Simulation summary

We ran HSE06 on Al₂HfF₈ (space group C2/m) ((010) in-plane biaxial strain of -1%) and found that its lattice constant a is 8.331 Å, its lattice parameter b is 6.860 Å, its length of lattice vector c is 5.124 Å, its density is 4.360 g/cc, its ⟨d_NN⟩ is 1.915 Å and its minimum distance from Hf to its nearest neighbors is 1.986 Å.